Simulation summary

Calculations on sulfur substituting for oxygen in β-Ga2O3 in #12 (off-site S on a threefold O site with two octahedral Ga neighbors, q = +2) with HSE yield an interatomic distance from S to its 3rd nearest Ga among the neighbours of S and of its original site of 2.68 Å and a S–Ga stretching force constant for the 3rd nearest Ga among the neighbors of S and of its initial site of 1.8 eV/Å².